DFT results

the reaction CH3CH* + O* → CH3C* + OH* on Ir(100) by rev-vdW-DF2 -> carbon-hydrogen distance in the activated complex (bond being broken) 1.31 angstrom, forming H-O bond distance at the TS 1.29 angstrom, imaginary frequency of the transition state (magnitude, rigid slab) 1335 1/cm, q_Bader(ads) at the TS -0.74 e, ΔZPE‡ (forward) -0.13 eV